With TPSS, we obtain for Mn6FeCu (space group Pm-3) (remark: doubtful) a density of states N(E) averaged over approximately EF ± 0.4 eV of 1.416 states/eV per atom.
Calculations on hcp Cd (space group P63/mmc) with DFT (PBE) yield a density of states N(E) averaged over approximately EF ± 0.4 eV of 0.269 states/eV per atom.
Calculations on ZrOs2 (space group P63/mmc) with r2SCAN+SOC yield a density of states N(E) averaged over approximately EF ± 0.4 eV of 0.843 states/eV per atom.
With BLYP, we obtain for a neutral C-site vacancy (V_C) (next to 5 Al) in Zr₂Al₄C₅ (space group R3̄m, #166) (33 atoms/cell) a density of states N(E) averaged over approximately EF ± 0.4 eV of 0.085 states/eV per atom.